HSE06 gives Cd3Hg3Se2Te4 (C222) (remark: doubtful: it includes the strain energy of another functional's geometry) an energy of mixing ΔE_mix (reference states: Hg₃SeTe₂ and Cd₃SeTe₂, both in space group I4̄m2) of 4.470 meV/atom.